Q: What does RPBE//r²SCAN+rVV10 give for an inhibitor layer of p-toluidine (bound by toluidine → C7H8N* + ½ H2) on clean TiN(100) (1.78 nm² supercell) (remark: r2SCAN+rVV10 missed its lab check on layers' densities and losses)?
A: The reaction energy per newly adsorbed molecule as the surface density rises from 0 to 0.6 molecules/nm² is 0.38 eV.

Q: What does r²SCAN+rVV10 give for an inhibitor layer of butylphosphonic acid (bound by BuPO3H2 → PC4H10O3* + ½ H2) on bare TaN(100), cubic phase, distorted (1.54 nm² supercell) (remark: this method missed its lab check on layers' densities and losses; its electronic state is in doubt; r2SCAN+rVV10's magnetism here may be an artefact)?
A: The reaction energy per newly adsorbed molecule as the surface density rises from 0 to 0.6 molecules/nm² is -4.09 eV.

Task: estimate the rev-vdW-DF2//r²SCAN+rVV10 result for an inhibitor layer of bis(dimethylamino)dimethylsilane (bound by SiMe2(NMe2)2 + H* → SiC4H12N* + C2H7N) on a-MoO3 surface (4.1 OH nm⁻²) representing the native oxide of molybdenum (1.46 nm² supercell) (remark: r2SCAN+rVV10 missed its lab check on layers' densities and losses; one patch of a glass that a learned potential made; this layer may not form).
Answer: reaction energy per newly adsorbed molecule as the surface density rises from 0 to 0.7 molecules/nm² -1.30 eV

Q: What does RPBE//r²SCAN+rVV10 give for an inhibitor layer of (dimethylamino)trimethylsilane (bound by SiMe3(NMe2) → SiC4H12N* + CH3*) on W-terminated WC(0001), bare (0.88 nm² supercell) (remark: r2SCAN+rVV10 missed its lab check on layers' densities and losses; another form of the layer is likelier; sensitive to the site; this form may be reached only by further steps)?
A: The reaction energy per newly adsorbed molecule as the surface density rises from 0 to 1.1 molecules/nm² is -1.02 eV.

Q: What does optB88-vdW//r²SCAN+rVV10 give for an inhibitor layer of aniline (bound by aniline → C6H6N* + ½ H2) on Mo(110)-(2×1)-O (0.5 ML, threefold hollow sites) (1.82 nm² supercell) (remark: r2SCAN+rVV10 missed its lab check on layers' densities and losses)?
A: The reaction energy per newly adsorbed molecule as the surface density rises from 0 to 0.6 molecules/nm² is -1.28 eV.

Q: What does r²SCAN+rVV10 give for an inhibitor layer of (tert-butyl)(dimethylamino)dimethylsilane (bound by SiMe2(tBu)(NMe2) → SiC8H20N* + ½ H2) on bare W(110) (1.48 nm² cell) (remark: this method missed its lab check on layers' densities and losses; its electronic state is in doubt)?
A: The reaction energy per newly adsorbed molecule as the surface density rises from 0 to 0.7 molecules/nm² is -1.59 eV.

Q: What does optB88-vdW//r²SCAN+rVV10 give for an inhibitor layer of (dimethylamino)trimethylsilane (bound by SiMe3(NMe2) → SiC5H14N* + ½ H2) on bare tetragonal W2N(001), β-Mo2N-type (1.46 nm² supercell) (remark: r2SCAN+rVV10 missed its lab check on layers' densities and losses; its electronic state is in doubt; the slab has a lower form)?
A: The reaction energy per newly adsorbed molecule as the surface density rises from 0 to 0.7 molecules/nm² is -1.80 eV.

Q: What does r²SCAN+rVV10 give for an inhibitor layer of aniline (bound by aniline → C6H6N* + ½ H2) on clean Ru(10-10) surface (0.92 nm² supercell) (remark: this method missed its lab check on layers' densities and losses; this form may be reached only by further steps)?
A: The reaction energy per newly adsorbed molecule as the surface density rises from 0 to 1.1 molecules/nm² is -3.13 eV.

Q: What does rev-vdW-DF2//r²SCAN+rVV10 give for an inhibitor layer of butylphosphonic acid (bound by BuPO3H2 → PC4H10O3* + ½ H2) on clean Pt(111) surface (1.67 nm² supercell) (remark: r2SCAN+rVV10 missed its lab check on layers' densities and losses; this form may be reached only by further steps)?
A: The reaction energy per newly adsorbed molecule as the surface density rises from 0 to 0.6 molecules/nm² is -0.79 eV.

Q: What does HSE06-D3(BJ)//r²SCAN+rVV10 give for an inhibitor layer of butanethiol (bound by BuSH + OH* → C4H9S* + H2O) on GaN(0001) surface terminated by OH on three quarters of the top Ga and by H2O on the remaining quarter (1.05 nm² supercell) (remark: r2SCAN+rVV10 missed its lab check on layers' densities and losses; the slab has a lower form; this layer may not form)?
A: The reaction energy per newly adsorbed molecule as the surface density rises from 0 to 1 molecules/nm² is -0.47 eV.

Task: estimate the ωB97M-V//r²SCAN+rVV10 result for an inhibitor layer of butylsilane (bound by SiH3(nBu) + H* → SiC4H11* + H2) on amorphous HfO2 surface with an OH density of 6.7 nm⁻² (1.19 nm² supercell) (remark: r2SCAN+rVV10 missed its lab check on layers' densities and losses; one patch of a glass that a learned potential made; this layer may not form).
Answer: reaction energy per newly adsorbed molecule as the surface density rises from 0 to 0.8 molecules/nm² -1.64 eV

Task: estimate the rev-vdW-DF2//r²SCAN+rVV10 result for an inhibitor layer of butanethiol (bound by BuSH → C4H9S* + ½ H2) on clean Rh(111) surface (0.99 nm² supercell) (remark: r2SCAN+rVV10 missed its lab check on layers' densities and losses; its electronic state is in doubt).
Answer: reaction energy per newly adsorbed molecule as the surface density rises from 0 to 1 molecules/nm² -2.20 eV

Task: estimate the r²SCAN+rVV10 result for an inhibitor layer of (3-aminopropyl)triethoxysilane (bound by APTES + H* → SiC7H18NO2* + C2H6O) on amorphous Al2O3 surface with an OH density of 7.2 nm⁻² (1.11 nm² supercell) (remark: this method missed its lab check on layers' densities and losses; one more molecule would fit; one patch of a glass that a learned potential made; the slab has a lower form).
Answer: reaction energy per newly adsorbed molecule as the surface density rises from 0 to 0.9 molecules/nm² -2.16 eV

Task: estimate the HSE06-D3(BJ)//r²SCAN+rVV10 result for an inhibitor layer of ethanol (bound by EtOH + OH* → C2H5O* + H2O) on native cobalt oxide, modelled as wurtzite CoO(0001) with 5.7 bridging OH/nm² (1.40 nm² supercell) (remark: r2SCAN+rVV10 missed its lab check on layers' densities and losses).
Answer: reaction energy per newly adsorbed molecule as the surface density rises from 0 to 0.7 molecules/nm² -0.12 eV